When an As dangling bond, one As, one Ga and one In backbond, near the Al₂O₃/In₀.₅Ga₀.₅As(001) interface with As-terminated In₀.₅Ga₀.₅As (1.4 Å into the In0.5Ga0.5As from interface 2, the lower As-terminated (001) face of In0.5Ga0.5As against Al2O3, total charge 0, reaction: among the atoms of As• + H2S, a step that forms As-S) is calculated with r2SCAN (remark: one path at one site in one model; not checked against measurements), the final-state energy on the reaction path, measured from the unreacted neutral dangling bond and isolated H₂S is -0.50 eV.